## TiPd8Zn2 (space group Immm)
DFT (r2SCAN) results
absorption cross section per particle volume (C_abs/V) for a small sphere immersed in water, 400 to 700 nm: 12 μm²/μm³
absorption cross section per particle volume (C_abs/V) for a small sphere immersed in water, 700 to 1350 nm: 4.0 μm²/μm³

## GaPtZr₆ (space group Pm3̄)
DFT (r2SCAN) results
absorption cross section per particle volume (C_abs/V) for a small sphere immersed in water, 400 to 700 nm: 15 μm²/μm³
absorption cross section per particle volume (C_abs/V) for a small sphere immersed in water, 700 to 1350 nm: 3.3 μm²/μm³

## IrPd₂Te₆ (space group P3̄1m)
r²SCAN+rVV10 results
absorption cross section per particle volume (C_abs/V) for a small sphere immersed in water, 400 to 700 nm: 16 μm²/μm³
absorption cross section per particle volume (C_abs/V) for a small sphere immersed in water, 700 to 1350 nm: 4.7 μm²/μm³

## FeRuSi₂ (space group P4/mmm)
DFT (r2SCAN) results
absorption cross section per particle volume (C_abs/V) for a small sphere immersed in water, 400 to 700 nm: 11 μm²/μm³
absorption cross section per particle volume (C_abs/V) for a small sphere immersed in water, 700 to 1350 nm: 8.2 μm²/μm³